Crystal, Case, Theory, Remark, Reaction energy of the ligand's uptake [eV]
LiF(100), "reaction Li* + F* + H2(g) → LiH* + HF(g) at a top Li atom (originally bonded to 5 F), cell area 1.18 nm²", ωB97M-V//r2SCAN+rVV10, not checked against measurements, 2.52
unmodified α-Al2O3(0001) surface, "reaction AlCl3(py)* + pyridine(g) → AlCl3(py)2* (py = pyridine) at a top Al atom (originally bonded to 3 O), cell area 1.37 nm²", r2SCAN+rVV10, not checked against measurements; a state may be metastable; crowded by its periodic images, -1.02
Ir(111) (one adatom), "reaction Ir* + HCOOH(g) → Ir(HCOO)* + 0.5 H2(g) at the added Ir atom (originally bonded to 3 Ir), cell area 1.59 nm²", RPBE//r2SCAN+rVV10, not checked against measurements; its electronic state is in doubt, -0.68
ScF3(100) at its fivefold site, "reaction Sc(HCOO)* + F* + HCOOH(g) → Sc(HCOO)2* + HF(g) at a top Sc atom (originally bonded to 5 F), cell area 1.62 nm²", ωB97M-V//r2SCAN+rVV10, not checked against measurements; a state may be metastable, -0.20
HfF4(100), "reaction Hf* + F* + H2(g) → HfH* + HF(g) at a top Hf atom (originally bonded to 6 F), cell area 1.52 nm²", r2SCAN+rVV10, not checked against measurements, 2.36
"a-HfO2 surface, F surface density 6.7 nm⁻²", "reaction HfBr* + F* + SiBr4(g) → HfBr2* + SiFBr3(g) at a top Hf atom (originally bonded to 5 F and 1 O), cell area 1.19 nm²", ωB97M-V//r2SCAN+rVV10, "not checked against measurements; a state may be metastable; one patch of a glass that a learned potential made; the surface is metastable, as it has a lower form", -0.31
MgCl2(10-14), "reaction Mg(HCOO)* + Cl* + HCOOH(g) → Mg(HCOO)2* + HCl(g) at a top Mg atom (originally bonded to 5 Cl), cell area 1.56 nm²", rev-vdW-DF2//r2SCAN+rVV10, not checked against measurements, -0.15
"fluorinated monoclinic ZrO2(-111), with 18.0 F per nm²", "reaction ZrCl* + F* + SiCl4(g) → ZrCl2* + SiFCl3(g) at a top Zr atom (originally bonded to already come out onto the surface, 6.4 Å from its site, and has 6 F), in a rebuilt form of the surface, 1.33 nm² cell", HSE06-D3(BJ)//r2SCAN+rVV10, "not checked against measurements; the surface has many rebuilt forms, and lower ones may exist; the surface is metastable, as it has a lower form", -0.27
AlF3 (amorphous), "reaction Al(Me2amd)2* + F* + H(Me2amd)(g) → Al(Me2amd)3* + HF(g) (Me2amd = N,N'-dimethylacetamidinate) at a top Al atom (originally bonded to 5 F), cell area 1.39 nm²", r2SCAN+rVV10, not checked against measurements; a state may be metastable; one site of one small amorphous model, 1.50
uncovered (110) surface of TiO2 in the rutile structure, "reaction Ti(OCH3)2* + CH3OH(g) → Ti(OCH3)3* + H* (on O) at a top Ti atom (originally bonded to 5 O), cell area 1.15 nm²", r2SCAN+rVV10, not checked against measurements; a state may be metastable; sensitive to the slab's thickness; the last uptake includes an O atom's return to its site, -1.73
F-covered bixbyite In2O3(111) with 3.4 F atoms per nm², "reaction In(CH3)2* + F* + Al(CH3)3(g) → In(CH3)3* + AlF(CH3)2(g) at a top In atom (originally bonded to 3 O and 3 F), cell area 1.78 nm²", r2SCAN+rVV10, not checked against measurements; a state may be metastable, 0.22
CoCl2(10-14), "reaction Co* + Cl* + Hacac(g) → Co(acac)* + HCl(g) at a top Co atom (originally bonded to 5 Cl), cell area 1.49 nm²", rev-vdW-DF2//r2SCAN+rVV10, not checked against measurements, 0.27
GaF3 (amorphous), "reaction GaCl2* + F* + HCl(g) → GaCl3* + HF(g) at a top Ga atom (originally bonded to 5 F), cell area 1.39 nm²", RPBE//r2SCAN+rVV10, not checked against measurements; a state may be metastable; one site of one small amorphous model, 0.30
amorphous HfOF2, "reaction HfBr2* + F* + HBr(g) → HfBr3* + HF(g) at a top Hf atom (originally bonded to 6 F), 1.39 nm² cell", rev-vdW-DF2//r2SCAN+rVV10, not checked against measurements; a state may be metastable; one site of one small amorphous model, 0.44
bare wz-ZnO(10-10), "reaction Zn(CF3COO)* + CF3COOH(g) → Zn(CF3COO)2* + H* (on O) at a top Zn atom (originally bonded to 3 O), cell area 1.34 nm²", rev-vdW-DF2//r2SCAN+rVV10, not checked against measurements; a state may be metastable, -1.70
MgO(100) at zero adsorbate coverage, "reaction Mg(acnac)* + Hacnac(g) → Mg(acnac)2* + H* (on O) (acnac = 4-iminopent-2-en-2-olate) at a top Mg atom (originally bonded to 5 O), cell area 1.41 nm²", RPBE//r2SCAN+rVV10, not checked against measurements, 0.17